According to LDA, Ba3SrNb2O9 (No. 164) ((0001) plane strained biaxially by -1.5%) has a theoretical E_g (direct) of 2.996 eV. At the GFN1-xTB (tight binding) level, beta-Sn (I41/amd) (-1% biaxial strain in the (001) plane) shows a frequency of the lowest Γ-point optical mode (negative values denote imaginary frequencies) of -54.20 1/cm. At the PBE level, Sn2Pb3Ge5 (I-4m2) (remark: without LO-TO splitting) shows a highest-frequency Γ mode without LO–TO splitting of 205 1/cm. At the r²SCAN level, YGaAlN3 (P3m1) (remark: doubtful: the cell is unstable against strain in DFT) shows a bulk modulus B of 209 GPa. At the PBEsol level, AgLiTa2O6 (R3) (on the lattice of NaLiTa2O6) (remark: doubtful) shows a direction-averaged hole mass m_h (harmonic mean) of 1.901 m_0. According to PBEsol, Ru2Cu3 (R-3m) (-0.5% biaxial strain in the (0001) plane) has a D(E) averaged from about 0.2 eV below to about 0.2 eV above E_F of 0.766 states/eV per atom, an E_strain of 0.952 meV/atom and a mean biaxial stress (tension positive) of -2.374 GPa. At the PBE+D3(BJ) level, In2SbBi (No. 99) shows a unit-cell edge length a of 4.882 angstrom, a c lattice constant of 4.780 angstrom, a density of 8.166 g cm⁻³, a mean nearest-neighbor separation of 3.078 angstrom, a minimum first-shell distance around In of 3.064 angstrom and a largest In–ligand distance in the first coordination shell of 3.812 angstrom. At the r²SCAN level, SrZrSe3 (strontium zirconium selenide) (No. 194) shows a density of 4.941 g cm⁻³, a mean nearest-neighbor separation of 2.851 angstrom, a unit-cell edge length a of 7.095 angstrom, a c lattice constant of 6.410 angstrom and a ⟨d⟩ from the Sr site to its 12 NNs of 3.651 angstrom.